Calculated properties

RbF2 (I4/mmm), +3% uniaxial strain along [100] by LDA (VWN) -> theoretical band gap 0.00 eV
In2Al2PAs3 (P-4m2), -1% biaxial strain in the (110) plane by HSE06 -> theoretical band gap 1.68 eV